interstitial molecular O₂ in amorphous In-Ga-Zn-O with In:Ga:Zn of 1:3:2 by r2SCAN (remark: a learned potential made the glass; not checked against measurements; it may sooner change its charge at most sites; a lower hop is often missed; one hop doesn't show how mobile it is; the sites that gave a value needn't be typical) => std. dev. among sites neighboring voids of the lowest single-hop Ea for O₂ migration (charge 0) 1.10 eV
Si(111) with one H bonded to every outermost Si atom, etch step F2(g) → F (on a further Si) + F (on the site's own Si), with the surface's Si-Si (the named bond) and Si-Si parted, and Si-H formed (the first reaction of F2 near the Si-Si back bond of (*Si)2SiF2; once the site has reacted with 1 HF), surface area of 1.15 nm² per cell by rev-vdW-DF2//r²SCAN+rVV10 (remark: not checked against measurements) => adsorption energy before reaction (negative if bound) -0.09 eV, reaction energy referenced to the separated reactants -5.91 eV